Computed values

Within SCAN, AgBr3 (11-20) (space group No. 166) (8.4-Å-thick slab) is found to have a calculated bandgap energy of 1.2 eV. Within DFT (r2SCAN), neutral Bi on the Ca site (Bi_Ca) in ordered Sr0.5Ca0.5Bi3 (space group No. 123) (32-atom supercell) (remark: doubtful) is found to have a density of states N(E) averaged over approximately EF ± 0.4 eV of 0.565 states/eV per atom. Within hybrid DFT (HSE06), As incorporated on the O sublattice (As_O) (site 2 of 7) in beta-V2Mg2O7 (x_As = 3.57%) is found to have a calculated energy of the lowest unoccupied state relative to the highest occupied state of 1.992 eV, a net spin magnetic moment per cell of 3 Bohr magnetons and a maximum spin magnetic moment on a single atom of 1.049 Bohr magnetons. Within PET-OMAD-S (machine-learned potential), a neutral Rh vacancy (V_Rh) in In3AuRh2Y3 (space group No. 157) (27-atom simulation cell, with respect to the elemental phases) is found to have an E_form of 1.5 eV. A neutral Cs vacancy (V_Cs) in ordered Cs0.5Rb0.5S (space group No. 44) (32-atom simulation cell, with respect to the elemental phases) was studied in r²SCAN+rVV10, where its E_form equals 3.3 eV. In3AgAu6 (100) (space group No. 11) (8.2-Å-thick slab) was studied in MS0 (remark: doubtful: it includes the strain energy of another functional's geometry), where its surface energy σ equals 0.6 J/m2. Hg5BeTe6 (010) (space group No. 8) (20.2-Å-thick slab) was studied in BLYP, where its E_vac − E_CBM equals 4.3 eV. Mo3TiTe8 (space group No. 8) was studied in mBEEF, where its density of states N(E) averaged over approximately EF ± 0.4 eV equals 0.453 states/eV per atom. Within OFR2, Al4HgAg7 (space group No. 12) (two solute atoms far from each other) is found to have a density of states N(E) averaged over approximately EF ± 0.4 eV of 0.258 states/eV per atom. MnLiCl3 (space group No. 148) was studied in SCAN (remark: doubtful), where its electron effective mass equals 3.07 m_0. ZrMg3 (space group No. 123) was studied in DFT (r2SCAN), where its lattice parameter a equals 3.183 Å and its lattice parameter c equals 8.769 Å. Within PET-OMat-S+D3(BJ) (machine-learned potential), ordered AuBr0.5I0.5 (space group No. 101) is found to have a formation enthalpy of -0.2 eV per atom.